Calculated properties

When orthorhombic lead cadmium tin selenide (PbCdSn$_{2}$Se$_{4}$) (space group Imma, no. 74) is calculated with optB88-vdW (remark: doubtful: it includes the strain energy of another functional's geometry), the energy relative to the P2/m order is 0.023 meV/atom.

When Li2CdPbO4 (space group Imma) (Imma order with 62% unlike pairs) is calculated with MS0 (remark: doubtful: it includes the strain energy of another functional's geometry), the energy relative to the P2/m order is 94.40 meV/atom.

When monoclinic cobalt platinum selenide (CoPtSe$_{4}$) (space group C2/m, no. 12) is calculated with PET-OMat-S (machine-learned potential) (remark: doubtful: it includes the strain energy of another functional's geometry), the energy relative to the P2/m order is 0.820 meV/atom.

When monoclinic hafnium titanium telluride (HfTiTe$_{4}$) (space group C2/m, no. 12) is calculated with HSE06+D3(BJ) (remark: doubtful: it includes the strain energy of another functional's geometry), the energy relative to the P2/m order is -1.322 meV/atom.